- hcp Ru (11-24)[1-100] symmetric tilt grain boundary containing Ag, solute coverage of one atom per 0.65 nm²: RPBE (remark: only its sign in r2SCAN was checked against measurements) Rice-Wang strengthening energy per solute atom (positive = strengthening, negative = embrittling), solute in its most stable site on either fracture surface -1.50 eV
- Ta on the Al site at the (112)[1-10] symmetric tilt grain boundary in θ-CuAl2, solute coverage of one atom per 0.83 nm²: GGA-PBEsol (remark: not checked against measurements; the fracture surfaces are metastable) change in Griffith work of interfacial separation per solute atom (Rice-Wang, negative if embrittling), solute kept at the site where cleavage finds it 2.01 eV
- As substituting for Si at the metastable form of the coincidence interface of Si-terminated NiSi2(111) with O-terminated α-quartz SiO2(0001), one solute atom per 0.88 nm², matched at 7:4 surface cells, rotated by 19.1°, SiO2 strained by 2.4% and 2.4%: RPBE (remark: the same calculation in r2SCAN missed its lab check; an idealized interface, with no sites tried inside the SiO2; the partner has distorted; the clean interface may be only metastable; the fracture surfaces are metastable; the conductor would break within itself first; the bare oxygen-rich face may have a lower form) Rice-Wang ΔW_sep per solute, solute retained on the cleaved NiSi2 surface (< 0 embrittling) -0.60 eV
- fcc Cu Σ7 (321)[-111] symmetrical tilt boundary containing Pd, solute coverage of one atom per 0.96 nm²: RPBE (remark: only its sign in r2SCAN was checked against measurements) change in Griffith work of interfacial separation per solute atom (Rice-Wang, negative if embrittling), solute kept at the site where cleavage finds it 0.15 eV
- sigma-9 (114)[1-10] symmetric tilt grain boundary in bcc Mo containing Ar, solute coverage of one atom per 0.84 nm²: RPBE (remark: only its sign in r2SCAN was checked against measurements) change in Griffith work of interfacial separation per solute atom (Rice-Wang, negative if embrittling), solute kept at the site where cleavage finds it -5.14 eV
- interfacial Ti in the Ir(111)/Ta-TaN(0001) coincidence interface (Ta-terminated TaN, WC structure type), areal solute density 1/1.02 nm⁻², commensurate 16:13 surface cells, θ = 13.9°, ε(TaN) = 2.7%, 2.7%: GGA-PBEsol (remark: the same calculation in r2SCAN missed its lab check; an idealized interface, with no sites tried inside the TaN; the conductor would break within itself first) Rice-Wang change in cleavage work per impurity atom (negative when embrittling), impurity left on the Ir side of the cleaved interface -0.34 eV
- Ti substituting for Si at the tetragonal WSi2(110)/N-terminated TiN(111) coincidence interface, areal solute density 1/0.71 nm⁻², commensurate 4:9 surface cells, θ = 0.2°, ε(TiN) = 1.2%, 0.4%: RPBE (remark: the same calculation in r2SCAN missed its lab check; an idealized interface, with no sites tried inside the TiN; the fracture surfaces are metastable) Rice-Wang ΔW_sep per solute, solute retained on the cleaved TiN surface (< 0 embrittling) -0.35 eV